| Compound | Symmetry | Method | Result |
|---|---|---|---|
| Cu$_{4}$FeS$_{4}$ | I$\bar{4}$2m | r2SCAN | nearest neighbours (Fe–S) 2.28 Å; nearest neighbours (Cu–S) 2.29 Å |
| CsThBr5 | C2/c | r2SCAN+rVV10 | nearest neighbours (Th–Br) 2.77 Å; nearest neighbours (Cs–Br) 3.60 Å |
| C13H11FO4 | P-1 | r2SCAN+rVV10 | nearest neighbours (C–H) 1.08 Å; nearest neighbours (C–O) 1.21 Å; nearest neighbours (C–C) 1.35 Å; nearest neighbours (C–F) 1.35 Å |
| Ni$_{6}$GaGe | Fm$\bar{3}$m | r2SCAN | nearest neighbours (Ni–Ga) 2.50 Å; nearest neighbours (Ni–Ge) 2.50 Å; nearest neighbours (Ni–Ni) 2.50 Å |
| Ti2Pt3Zn | C2/m | r2SCAN | nearest neighbours (Pt–Zn) 2.71 Å; nearest neighbours (Ti–Pt) 2.72 Å |
| Cs$_{3}$IrF$_{6}$ | C2/m | r2SCAN | nearest neighbours (Ir–F) 2.02 Å; nearest neighbours (Cs–F) 2.83 Å |
| ScTi$_{2}$Al$_{4}$ | I4/mmm | r2SCAN | nearest neighbours (Al–Al) 2.66 Å; nearest neighbours (Ti–Ti) 2.71 Å; nearest neighbours (Sc–Al) 2.88 Å |
| La3NTeSe | P21/m | r2SCAN+rVV10 | nearest neighbours (La–N) 2.25 Å; nearest neighbours (La–Se) 2.98 Å; nearest neighbours (La–Te) 3.25 Å |